Computed values

According to r²SCAN, CuPdF6 in P-1 has a calculated Eg^dir of 0.29 eV.

At the r2SCAN+U+rVV10 level, MnScAlO4 in R3m, rhombohedral shows a maximum local moment m_max of 3.96 Bohr magnetons, a saturation magnetization of 0.00 T and an E(lowest non-FM order) − E(FM) of -117 meV per magnetic atom.

At the r2SCAN+U level, Tl7Ni2F11 in Cmmm, orthorhombic shows a calculated Eg^dir of 2.54 eV.

According to r²SCAN, U2TaC2 in C2/m (no spin) has a calculated density of 15.89 g cm⁻³, a cohesive energy Ec of 7.26 eV per atom and a DOS(EF) of 1.068 per eV per atom.